Simulation summary

## cobalt disilicide [#225], F interstitial, forcing a single Co atom off its regular site
DFT-r2SCAN results
remark: not checked against measurements
relative formation energy of F (most stable site = 0) under extreme Co-rich conditions, at which a native defect forms at no energy cost: 0.00 eV
relative formation energy of F (most stable site = 0) under extreme Si-rich conditions, at which a native defect forms at no energy cost: 0.73 eV
ΔEf relative to the most stable F site (midpoint chemical potentials): 0.26 eV